First-principles data

0.463 at.% N-substituted Si (Fd-3m, impurity density 2.3×10²⁰ cm⁻³), periodic dopant array, charge state q = 0, cell fixed to the undoped r2SCAN lattice, local symmetry 3m by r2SCAN (remark: not checked against measurements; another form is close in energy, and other methods may prefer it) -> calculated change in Eg due only to the lattice strain from the dopants -0.007 eV
tin-doped diamond (Fd-3m, 3.12% of C sites substituted, 5.5×10²¹ cm⁻³), periodic dopants in the neutral charge state, lattice vectors of the r2SCAN-relaxed undoped host by r2SCAN (remark: not checked against measurements) -> calculated change in Eg due only to the lattice strain from the dopants -0.225 eV